Task: estimate the harmonic transition-state theory on r²SCAN+rVV10//rev-vdW-DF2 result for SiH4* + I* → SiH3* + HI* on Si-terminated Mo5Si3(110) (remark: the same calculation in rev-vdW-DF2 missed its lab check on barriers; the barrier may be too low, as DFT didn't follow the whole path; a much lower path may exist).
Answer: log10 of the forward rate constant in s⁻¹ at 200 °C, per site at unit coverages -12.5, log10 of the forward rate constant in s⁻¹ at 300 °C, per site at unit coverages -7.8, log10 of the forward rate constant in s⁻¹ at 400 °C, per site at unit coverages -4.5 and log₁₀(k_−1/s⁻¹), reverse step, per site with θ = 1 for each reacting adsorbate, T = 300 °C 3.7

Q: What does r²SCAN molecular dynamics give for one impact of a neutral 5 eV Cl atom on rearranged form of bare β-Si3N4(0001) (incident along the normal, on a line that passes 1.78 Å from N 0.8 Å below the top and 0.46 Å from Si 1.9 Å below the top, slab at 0 K, depths below the host's highest atom, negative above it) (remark: one trajectory, not a mean)?
A: The depth z of the projectile 1.3 fs into the simulation is -2.13 Å, the depth z of the projectile 12.9 fs into the simulation is -1.50 Å, the depth z of the projectile 24.1 fs into the simulation is -0.87 Å, the depth z of the projectile 35.8 fs into the simulation is -0.25 Å, the depth z of the projectile 47.1 fs into the simulation is 0.15 Å and the depth z of the projectile 61.1 fs into the simulation is 0.12 Å.

Task: estimate the PBE0-D3(BJ) on r²SCAN+rVV10 geometries result for the reaction Hf-O + H2 → Hf-H + H-O of one molecule with one Hf-O bond in amorphous-phase Hf2Si2O5N2 (one representative bond, d(Hf–O) = 2.33 Å, attacked Hf bound to 5 O + 2 N, leaving O to 1 Si + 2 Hf, angles to the bond at O = 87°, 108°) (remark: not checked against measurements; a learned potential made the glass; the search is unsure in glasses with a metal).
Answer: insertion energy of the intact molecule from the gas phase to a site beside the bond in the empty glass 0.23 eV

Q: What does r²SCAN on r²SCAN+rVV10 geometries give for the reaction Ge-Ge + H2 → Ge-H + H-Ge of one molecule with one Ge-Ge bond in amorphous-phase GeSe (at one 2.5 Å bond picked for a low product, with the attacked Ge bonded to 3 Se and 1 Ge, and the leaving Ge to 4 Ge at angles of 82°, 107° and 112° to the bond) (remark: the same calculation in r2SCAN+rVV10 missed its lab check on reaction energies; a learned potential made the glass)?
A: The reaction energy relative to the gas-phase molecule and the pristine glass (negative = exothermic) is 0.30 eV.